Q: What does GGA-PBEsol give for the (100) face of ordered GaP₀.₄As₀.₆ (Imm2, no. 44) (thickness t = 3.9 Å) (remark: doubtful: the k-points may have missed a band edge, or a crossing of bands)?
A: The EA is 3.72 eV.

Task: estimate the GGA-PBEsol result for the (010) face of thenardite (Na₂SO₄) (thickness t = 12.2 Å).
Answer: EA 1.98 eV